Calculated properties

| Crystal | Case | Theory | Remark | Result |
|---|---|---|---|---|
| interstitial-site C at the 70° asymmetric boundary joining (10 -6 -4 1) and (8 -6 -2 -9) grain surfaces in Ru (hcp) | position 59 in the MLIP stability order of 94 sites (most stable = 1), coverage of 0.99 solute atoms per nm² | PBEsol + Landauer transport | the same calculation in r2SCAN missed its lab check on pure metals' clean boundaries | specific resistance added to the clean boundary's 0.112 fΩ m²; specific resistance 0.875 fΩ m²; mean electron reflection probability (incident from the (10 -6 -4 1) grain) 55.2 %; mean electron reflection probability (incident from the (8 -6 -2 -9) grain) 60.6 %; Landauer conductance per area 0.6615 ×10¹⁵ S/m² |
| interstitial-C-containing asymmetric Σ27 GB in bcc Mo, planes (1 -4 1)/(-11 -4 5), misorientation angle 35.4° | position 43 in the MLIP stability order of 67 sites (most stable = 1), coverage of 0.79 solute atoms per nm² | PBEsol + Landauer transport | the same calculation in r2SCAN missed its lab check on pure metals' clean boundaries | specific resistance added to the clean boundary's 0.093 fΩ m²; specific resistance 1.00 fΩ m²; mean electron reflection probability (incident from the (1 -4 1) grain) 56.1 %; mean electron reflection probability (incident from the (-11 -4 5) grain) 55.5 %; Landauer conductance per area 0.5569 ×10¹⁵ S/m² |
| Sn at the Σ5 (210)[001] symmetric tilt grain boundary in fcc Rh | substituting for Rh, 6.19 solute atoms per nm² | r2SCAN + Landauer transport | this method missed its lab check on pure metals' clean boundaries; may not be converged | specific resistance added to the clean boundary's 0.322 fΩ m²; specific resistance 0.631 fΩ m²; mean electron reflection probability 59.8 %; Landauer conductance per area 0.9477 ×10¹⁵ S/m² |
| Σ5 (310)[001] symmetric tilt GB in CsCl-type RuAl with Co on Al sites | 1.18 at/nm² of solute | LDA + Landauer transport | the same calculation in r2SCAN missed its lab check on pure metals' clean boundaries; the functionals differ widely on the added resistance; what a magnetic solute adds depends strongly on the functional; may not be converged | specific resistance added to the clean boundary's -0.010 fΩ m²; specific resistance 2.21 fΩ m²; mean electron reflection probability 74.4 %; Landauer conductance per area 0.3367 ×10¹⁵ S/m² |